DFT results

Crystal, Case, Method, Minimum non-bonding separation of adsorbate Si from surface Cl [Å], Largest Si-Si bond length change upon adsorption [Å], Largest change in Si-H bond length on adsorption [Å]
"Si2H6 adsorbate on chlorinated P2_1/c HfO2(-111), 2.3 terminal and 6.9 bridging Cl nm⁻²", 0.76 intact molecules per nm², r2SCAN+rVV10, 3.69, 0.003, 0.002